{"formula": "Ge4Se3S", "sg": "P-1", "case": "As on Ge's site, an ordered alloy, on the 2i site with 1 S + 2 Se neighbours at a mean 2.53 Å, with the pure elements as reservoirs", "xc": "r2SCAN+rVV10 with HSE06 band edges", "remark": "not checked against measurements", "formation energy for E_F in the middle of the band gap [eV]": 0.91, "lowest-formation-energy charge state at midgap [e]": 1}